First-principles data

Q: What does r2SCAN meta-GGA give for an O atom (bonded to 2 In and 2 Zn; 2.64 Å from the defect) at an O vacancy holding one H (charge +1; as H on metal; the missing O was bonded to 3 In and 1 Zn; nearest metals In at 2.0 Å, In at 2.1 Å, Zn at 2.5 Å, In at 2.6 Å and Zn at 3.2 Å) in a-In–Ga–Zn–O with cation ratio In:Ga:Zn = 2:1:3 (remark: such values missed their lab check; a learned potential made the glass)?
A: The oxygen-17 quadrupolar coupling C_Q is -2.90 MHz and the EFG asymmetry parameter η is 0.77.

Task: estimate the harmonic transition-state theory on RPBE//rev-vdW-DF2 result for the reaction SiH3Cl* → SiH3* + Cl* on Si-terminated CoSi2(111) precovered with 3.4 acac per nm² (1.49 nm² cell, acac: acetylacetonate) (remark: the layer has a lower arrangement that the search missed; the surface itself rearranges; the layer rearranges into a higher form than its reference, and a lower one may exist; only an estimate, as no saddle converged; the reactant is unbound in this method, so this means little).
Answer: log10(kf/s⁻¹) at 200 °C -5.7, log10(kf/s⁻¹) at 300 °C -2.8 and log10(kf/s⁻¹) at 400 °C -0.8